Computed values

Formula & Symmetry & System & Theory & net magnetic moment μ [μB per atom] \\
\hline
Al3 Ni1 Ti2(101̄0) surface & P6₃/mmc & 4.4 Å thick layer & DFT (PBEsol) & 0.25 \\
BaSrV4Mo2O16 & C2/m & - & hybrid DFT (HSE06) & 0.17 \\